First-principles data

formula  system  theory  remark  Arrhenius activation energy of the reaction from the adsorbed state (250 °C) [eV]  log10 of the prefactor of the reaction from the adsorbed state in s⁻¹ (250 °C)  log10 of the rate constant of the reaction from the adsorbed state in s⁻¹ (250 °C)  log10 of the reverse rate constant in s⁻¹ (250 °C)  log10 of the forward rate per site in s⁻¹, ignoring the reverse reaction (250 °C)
amorphous HfO2 with 6.7×10¹⁴ OH/cm²  reaction Hf(NMe2)4 → HfC8H24N4(H)* (in which the surface's O-H bond parts, with what it took from the surface in brackets; Hf(NMe2)4 = tetrakis(dimethylamido)hafnium) at a full inhibitor layer of CF3C2H4SH (bound by CF3C2H4SH + OH* → C3H4SF3* + H2O; 3.3 per nm²), 1.19 nm² periodic slab, gas held at 10 Pa  transition-state theory on r2SCAN+rVV10  not checked against measurements; from a constrained structure, not a true saddle; one patch of a glass that a learned potential made; with estimated vibrations  0.16  9.9  8.3  7.9  0.0